DFT results

| formula | symmetry | functional | opposite-spin valence band edge below the VBM [eV] | conduction band edge splitting ΔEc between spin channels [eV] |
|---|---|---|---|---|
| NaCaNpBr₆ | P-31c | r2SCAN+U | 1.29 | 0.85 |
| C₃₄H₃₂CoN₆O₆ | P-1 | r2SCAN+rVV10 | 0.26 | 0.00 |
| Er₃CrS₆ | Pnnm | DFT (r2SCAN) | 0.02 | 0.38 |
| Tl₃MoF₇ | Cm | r2SCAN+U | 1.23 | 0.29 |
| C₁₄H₂₆NiO₆ | P-1 | r2SCAN+rVV10 | 0.34 | 0.00 |
| CaFeV(P₂O₇)₂ | P1 | r2SCAN+U | 1.73 | 1.62 |
| NaNpSnBr₆ | P-31c | r2SCAN+U | 0.58 | 0.28 |
| Fe₅Nb(PO₄)₆ | P1 | r2SCAN+U | 0.45 | 0.19 |
| Sr2CmOsO6 | P21/c | DFT (r2SCAN) | 0.44 | 2.50 |
| FrCuUSe3 | Cmcm | r2SCAN+rVV10 | 0.56 | 0.98 |
| Li₄Fe₃V₃W₂O₁₆ | P1 | r2SCAN+U | 0.43 | 0.78 |
| AgCoInF₆ | P-31c | r2SCAN+U | 0.02 | 0.07 |